* Ca1 F2 in Fm-3m, No. 225, Ca vacancy next to a F vacancy, in its lowest form at each charge: r²SCAN (remark: the supercell may bias an open shell's anisotropy; not checked against measurements) lowest principal elastic dipole moment at charge 0 (positive sign: defect expands the lattice) -1.6 eV, second-largest principal component of the elastic dipole tensor for charge state 0 (positive if the defect expands the lattice) 3.2 eV, largest principal value of the elastic dipole tensor in charge state 0 (positive for lattice expansion) 5.0 eV
* gas-phase reaction NiCl2(py) → NiCl2 + pyridine, py: pyridine: PBE0-D3(BJ) (remark: this method missed its lab check) bond strength as the dissociation enthalpy at T = 298 K 135.3 kJ mol⁻¹, reaction entropy ΔSr (298 K, 1 bar) 144 J/(mol K)